At the DD-r2SCANH level, lanthanum lutetium vanadium oxide (LaLuV2O8) [I-4m2] (-0.5% equibiaxial strain in (001)) shows a theoretical band-gap energy of 5.48 eV.
According to r2SCAN, yttrium platinum germanide (YPtGe3) [I4mm] has a formation energy per atom of -0.60 eV atom⁻¹.
According to MACE-MPA-0 (machine-learned potential), MgLaPd2Al intermetallic [I-4m2] has a formation energy per atom of -0.75 eV atom⁻¹.
At the r2SCAN level, magnesium sodium tin telluride (MgNa2SnTe4) [I-4] (in the unit cell of MgAg2SnTe4) shows a theoretical direct gap Eg,dir of 2.073 eV.
According to r2SCAN, Pt3Ag intermetallic [P4/mmm] has a density of 18.29 g cm⁻³, an avg. NN distance rNN of 2.770 Å, a lattice parameter a of 2.770 Å, a c-axis length of 8.204 Å and an avg. NN distance at the Ag site (12 neighbors) of 2.848 Å.
At the mBEEF level, hafnium zinc nitride (Hf2ZnN) [R-3m] (remark: doubtful: it includes the strain energy of another functional's geometry) shows a formation energy per atom of -1.01 eV atom⁻¹.
At the PBEsol level, ScInGa2N4 [P2/m] (+2% uniaxial strain along [001]) shows a cell volume per atom of 10.7 A^3/atom.
According to MACE-MPA-0 (machine-learned potential), silver bismuth antimonide (Ag6BiSb) [Pmm2] has a cell volume per atom of 20.7 A^3/atom.
According to PBEsol, W3Mo intermetallic [Cmmm] (in the unit cell of W3Cr) has a density of states within about 0.2 eV of the Fermi energy of 0.497 states/eV per atom and a ⟨vF⟩ of 7.798 10⁵ m/s.
According to PBEsol, YTiNO2 [I212121] has a bulk modulus of 202 GPa.
According to evGW0@r2SCAN, aluminum tetraoxycarbide [Cmc21] has a theoretical band-gap energy of 6.21 eV.
At the r2SCAN level, Nb5Al3 intermetallic [Cmmm] shows a density of states within about 0.2 eV of the Fermi energy of 0.605 states/eV per atom.
According to LDA, Mg2ScZn6 [P6/mmm] (on the lattice of Mg2TiZn6) has a theoretical band-gap energy of 0.00 eV.
According to r2SCAN+rVV10, Sr2SeBr2 [C2/m] has a cell volume per atom of 33.9 A^3/atom.
According to HSE06, HfIr [P4/mmm] has a lowest zone-center optical phonon frequency (negative if imaginary) of 124.8 cm-1.
At the SG4 level, MgHgSe2 [C2/m] shows a formation energy per atom of -0.61 eV atom⁻¹.
Experiment gives unstrained YVO4 (I41/amd) a band gap of 3.5 eV (host of activated phosphor). At the MVS level, scheelite-type yttrium orthovanadate (-1% equibiaxial strain in (100)) shows a theoretical band-gap energy of 3.16 eV.
According to r2SCAN, TaNb3Cr8 intermetallic [P-4m2] has a density of 8.820 g cm⁻³, an avg. NN distance rNN of 2.578 Å, a lattice parameter a of 4.882 Å, a c-axis length of 6.918 Å, an average bond length from Ta to its 16 closest atoms of 2.893 Å and an average bond length from Nb to its 16 closest atoms of 2.897 Å.
At the PBEsol level, Pb3SnSSe3 [Cm] (remark: without LO-TO splitting) shows a top zone-centre optical mode of 183 cm-1.
At the PBEsol level, LaNiCuGa intermetallic [R3m] shows a cell volume per atom of 18.3 A^3/atom.
According to HSE06, Ga2MnS2O2 [C2] (remark: not the ground state) has a total magnetic moment per atom of 0.71 μ_B/atom.
According to PBEsol, Ag2Ba2PAs [Amm2] has a maximum zone-centre phonon frequency ω_max of the modelled cell of 254.8 cm-1.
At the PBEsol level, GaAlZn3CdAu2S8 [P1] shows a formation energy per atom of -0.64 eV atom⁻¹.
According to EAM (force field), W7Ag intermetallic [C2/m] has a bulk modulus of 256 GPa.